First-principles data

| Formula | Case | Functional | Remark | Result |
|---|---|---|---|---|
| vacancy-compensated Be-doped Pca2₁ ZrO2, Be on 3.12% of cation sites and vacancies on 1.56% of O sites | epitaxial constraint: polar phase (111), biaxial strain 0%, orientation of lowest energy for this phase, 1 SQS, Zr31BeO63 | HSE06 on r²SCAN+rVV10 geometries | not checked against measurements | relative energy (polar Pca2_1 film = 0) -0.1 meV per formula unit |
| gaseous Si(OMe)3(OEt) | name: ethoxytrimethoxysilane | binary-encounter-Bethe (BEB) theory on G0W0 levels//ωB97X-D3(BJ) | not checked against measurements | σ_ion (total, electron impact, 100 eV) 24.1 Å²; σ_ion (total, electron impact, 200 eV) 19.7 Å²; σ_ion (total, electron impact, 500 eV) 11.8 Å²; σ_ion (total, electron impact, 1000 eV) 7.24 Å² |
| the gas-phase ligand exchange Rh(acac)(cod) + SiCl4 → Rh(cod)Cl + SiCl3OC(CH3)(CHC(CH3)(O)) | acac: acetylacetonate, cod: 1,5-cyclooctadiene | ωB97X-D3(BJ) | - | length of the reacting Rh–O bond in the first reactant 2.05 Å; BO_Mayer(Rh–O) of the reacting bond in reactant 1 0.70; Hirshfeld atomic charge on rhodium in reactant 1 0.34 e; r(Si-Cl) for the reacting bond of reactant 2 2.02 Å; MBO of the reacting Si–Cl bond in reactant 2 1.25; Hirshfeld partial charge on the Si atom of the second reactant 0.34 e |
| reaction Hf(CH3)(Cp)* → Hf(CH3)* + (Cp)* on Hf/N-terminated HfN(100) | - | rev-vdW-DF2 | DFT didn't follow the whole path | Hf-C bond length in the transition state (breaking bond) 2.92 Å; absolute value of the transition-state imaginary frequency, frozen slab 52 cm⁻¹; Q_ads^TS (Bader, net) -0.65 e; zero-point energy correction to the forward activation energy -0.07 eV |